Calculated properties

Task: estimate the r2SCAN+D3(BJ) result for AgCu (P4/nmm, no. 129).
Answer: mean density of states in a window of roughly ±0.2 eV centred on E_F 0.283 states/eV per atom

Task: estimate the GGA-PBEsol result for the (0001) surface of IrPd3As8 (R-3) (3.5 Å film).
Answer: mean density of states in a window of roughly ±0.2 eV centred on E_F 0.430 states/eV per atom

Task: estimate the HSE result for Sc3CoCu2 (010) (Cmmm, no. 65) (6.7-Å-thick slab).
Answer: mean density of states in a window of roughly ±0.2 eV centred on E_F 0.381 states/eV per atom

Task: estimate the r2SCAN+SOC result for CaPtGe (001) (P21/c, no. 14) (3.5-Å-thick slab).
Answer: mean density of states in a window of roughly ±0.2 eV centred on E_F 0.318 states/eV per atom

Q: What does WC give for Nb3Cr (Fm-3m)?
A: The mean density of states in a window of roughly ±0.2 eV centred on E_F is 1.283 states/eV per atom and the mean Fermi velocity ⟨v_F⟩ is 4.783 10⁵ m/s.

Q: What does r²SCAN give for Ti5WZn2 (100) (I4/mmm, no. 139) (9.0-Å-thick slab)?
A: The mean density of states in a window of roughly ±0.2 eV centred on E_F is 1.393 states/eV per atom.

Q: What does r2SCAN+SOC give for BaPd2Ag4 (100) (I4/mmm, no. 139) (7.0-Å-thick slab)?
A: The mean density of states in a window of roughly ±0.2 eV centred on E_F is 0.222 states/eV per atom.

Q: What does r²SCAN give for CaIrSn (100) (P4/nmm, no. 129) (11.0-Å-thick slab)?
A: The mean density of states in a window of roughly ±0.2 eV centred on E_F is 0.524 states/eV per atom.

Q: What does HSE12 give for Fe2Pd8Au (110) (C2/m, no. 12) (11.2-Å-thick slab)?
A: The mean density of states in a window of roughly ±0.2 eV centred on E_F is 0.240 states/eV per atom, the spin polarisation in the vicinity of the Fermi level is -25.71 % and the largest local spin magnetic moment μ_spin is 3.942 Bohr magnetons.

Task: estimate the r²SCAN result for the (101) surface of Co2Pt2Ni3 (I4/mmm) (7.8 Å film).
Answer: mean density of states in a window of roughly ±0.2 eV centred on E_F 1.049 states/eV per atom, spin polarisation in the vicinity of the Fermi level -57.87 % and largest local spin magnetic moment μ_spin 2.118 Bohr magnetons

Task: estimate the TM result for Ir7Rh2 (P-31m, no. 162).
Answer: mean density of states in a window of roughly ±0.2 eV centred on E_F 1.030 states/eV per atom

Task: estimate the HSE result for IrCo2AgAl4 (11-20) (R-3m, no. 166) (10.4-Å-thick slab).
Answer: mean density of states in a window of roughly ±0.2 eV centred on E_F 0.336 states/eV per atom

Q: What does vdW-DF-cx+SOC give for PuNiC2 (010) (Amm2, no. 38) (4.5-Å-thick slab)?
A: The mean density of states in a window of roughly ±0.2 eV centred on E_F is 1.696 states/eV per atom, the largest local spin magnetic moment μ_spin is 4.591 Bohr magnetons and the maximum on-site orbital magnetic moment (absolute value) is 2.543 Bohr magnetons.

Task: estimate the AM05 result for BaSrMgPd (R3m, no. 160).
Answer: mean density of states in a window of roughly ±0.2 eV centred on E_F 0.576 states/eV per atom

Q: What does r²SCAN give for the (100) surface of AuCu2In4 (C2/m) (10.7 Å film) (remark: doubtful)?
A: The mean density of states in a window of roughly ±0.2 eV centred on E_F is 0.420 states/eV per atom.

Q: What does GGA-PBEsol give for FeRhPdZn (F-43m, no. 216)?
A: The mean density of states in a window of roughly ±0.2 eV centred on E_F is 0.790 states/eV per atom, the mean Fermi velocity ⟨v_F⟩ is 2.509 10⁵ m/s, the spin polarisation in the vicinity of the Fermi level is -78.75 %, the shear modulus (VRH average) is 35.27 GPa, the E_Hill is 99.87 GPa and the elastic stiffness coefficient c11 is 200.1 GPa.

Task: estimate the HSE12s result for Ni6Ge2Si (10-10) (P-62m, no. 189) (16.7-Å-thick slab).
Answer: mean density of states in a window of roughly ±0.2 eV centred on E_F 0.277 states/eV per atom

Task: estimate the HSE result for Zr3TaSi2 (110) (Fmm2, no. 42) (9.0-Å-thick slab).
Answer: mean density of states in a window of roughly ±0.2 eV centred on E_F 0.632 states/eV per atom

Q: What does HISS give for Ti5ZnGa2 (100) (I4/mmm, no. 139) (6.0-Å-thick slab)?
A: The mean density of states in a window of roughly ±0.2 eV centred on E_F is 0.471 states/eV per atom.

Task: estimate the GGA-PBEsol result for ScSeS (P21, no. 4) (remark: doubtful: the cell's symmetry or starting geometry may have kept it from a lower structure).
Answer: mean density of states in a window of roughly ±0.2 eV centred on E_F 0.001 states/eV per atom

Q: What does r²SCAN give for the (001) surface of NiV2S4 (C2/m) (10.4 Å film)?
A: The mean density of states in a window of roughly ±0.2 eV centred on E_F is 0.752 states/eV per atom.

Task: estimate the r2SCAN+D4 result for a sheet of CuO2 (R-3m) (4 layers).
Answer: mean density of states in a window of roughly ±0.2 eV centred on E_F 1.047 states/eV per atom

Q: What does r²SCAN give for the (101) surface of CaLaCo4P4 (P4/mmm) (3.5 Å film)?
A: The mean density of states in a window of roughly ±0.2 eV centred on E_F is 0.442 states/eV per atom, the spin polarisation in the vicinity of the Fermi level is -61.76 % and the largest local spin magnetic moment μ_spin is 1.268 Bohr magnetons.

Q: What does rVV10 give for Y3PdCu2 (P4/mmm, no. 123)?
A: The mean density of states in a window of roughly ±0.2 eV centred on E_F is 0.754 states/eV per atom.